Calculated properties

When monoclinic calcium metavanadate (C2/m, No. 12) is calculated with PBEsol+U, the volume per atom is 13.9 A^3/atom.